{"compound": "tantalum vanadium tungsten silicide TaVWSi₆", "space_group": "Fmm2, no. 42", "system": "(010) face, film thickness 15.8 Å", "method": "r²SCAN+D3(BJ)-ATM", "work function [eV]": 4.30}
{"compound": "Co6Cu", "space_group": "C2/m", "system": "(001) surface, 7.3 Å film", "method": "DFT-PBEsol", "surface energy σ [J/m^2]": 3.02}
{"compound": "intermetallic Sc₃Pd₁₂Al", "space_group": "P4/mmm, no. 123", "system": "neutral interstitial B (Bᵢ), 32-site supercell, all Δμ = 0 relative to the elemental phases", "method": "DFT-r2SCAN", "formation energy E_f [eV]": -1.23}
{"compound": "potassium thallium bromide KTl₂Br₃", "space_group": "C2/m, no. 12", "system": "Te on the Br site (Te(Br)) (site 2 of 2), 1-in-15 replacement", "method": "DFT (LDA)", "remark": "doubtful: it includes the strain energy of another functional's geometry", "substitution energy [eV]": 2.69}